DFT results

formula; symmetry; case; theory; remark; result
NaAgS; F4̄3m; -; hybrid DFT (HSE06); -; calculated smallest direct gap 1.391 eV
Cs3AuBr2; I4/mmm; -; hybrid DFT (HSE06); -; calculated smallest direct gap 3.315 eV
YFI₂; P6₃/mmc; +3% equibiaxial strain in (112̄0), other strain components zero; r²SCAN+D3(BJ); -; calculated smallest direct gap 3.072 eV
GaSbSe₄; P4̄2c; -; HSE06+D3; -; calculated smallest direct gap 2.375 eV
ordered Li₃As₀.₅P₀.₅; P6̄m2; -; DFT-PBEsol; -; calculated smallest direct gap 2.028 eV
InAlPSb; P222₁; at the lattice parameters of InAlAsSb; hybrid DFT (HSE06); -; calculated smallest direct gap 0.802 eV
Na₃Hg₂In₃Te₈; P4̄; at a pressure of 1.5 GPa; hybrid DFT (HSE06); -; calculated smallest direct gap 1.361 eV
MgCd₃Zn₃Se₇; R3m; -; revM11; doubtful: the k-mesh, or the interpolation on it, may be too coarse; calculated smallest direct gap 10.24 eV
Ra3BaO4; Cmmm; -; hybrid DFT (HSE06); -; calculated smallest direct gap 3.125 eV
CaClI; C2/m; +3% uniaxial strain along [001], other dimensions held; LDA (VWN); -; calculated smallest direct gap 3.966 eV
HgCd₂Te₃; Pmn2₁; -; DFT (r2SCAN); -; calculated smallest direct gap 0.484 eV
NaIrS2; P3m1; -; TASK; -; calculated smallest direct gap 1.974 eV
LaCO₃F; P6̄2m; strained +1.2% in shear between [0001] and [112̄0]; hybrid DFT (HSE06); -; calculated smallest direct gap 7.031 eV
sodium phosphanide (NaPH₂); Imm2; -; DD-RSH-CAM; -; calculated smallest direct gap 3.683 eV
ordered ZnS₀.₇₅Se₀.₂₅; P4̄m2; -; hybrid DFT (HSE06); -; calculated smallest direct gap 2.925 eV
Hg₂SnGeP₄; I4̄; at the lattice parameters of Hg₂SnSiP₄; r²SCANh; -; calculated smallest direct gap 0.860 eV
InGa₆As₇; I4̄m2; -; hybrid DFT (HSE06); -; calculated smallest direct gap 1.146 eV
In₅SnSb₃Te; P1; ε_[010] = -2.4%, uniaxial; DFT (r2SCAN); doubtful: the gap is so narrow that the bands may be crossed or inverted; calculated smallest direct gap 0.088 eV
ordered Ga₀.₅Al₀.₅Sb; R3m; at a pressure of 1 GPa; HSE12s; -; calculated smallest direct gap 1.106 eV
Ti₂Pd₂GeSi; R3m; (0001) in-plane biaxial strain of -1.2%; hybrid DFT (HSE06); -; calculated smallest direct gap 1.683 eV
Be3CdZn3Se7; R3m; on the lattice of Be3CdZn3S7; HISS; -; calculated smallest direct gap 3.036 eV
GaAlB₂N₄; R3m; at a pressure of 5 GPa; M11-L; -; calculated smallest direct gap 4.226 eV
Cs₂Ge₂O₃; R3̄m; -; hybrid DFT (HSE06); -; "calculated smallest direct gap 1.809 eV; hole mass (harmonic mean over directions) 0.320 m_e"
MgYScHfO₆; R3; (0001) in-plane biaxial strain of -1.2%; DFT (r2SCAN); -; calculated smallest direct gap 5.233 eV